Task: estimate the r2SCAN molecular dynamics result for the recoil ejection of Cu from the surface of initially clean Cu(111) with 9.1 H atoms added per nm² (kick along the outward normal to the Cu atom, which has 9 Cu-Cu and 2 Cu-H bonds to the surface and lies 0.93 Å below the highest atom, 0.66 nm² cell at 0 K, one trajectory after a recoil of 5.27 eV).
Answer: magnetic moment within the Cu's atomic spheres (at 132.79 fs) 0.24 μB and magnetic moment within the Cu's atomic spheres (at 178.99 fs) 0.30 μB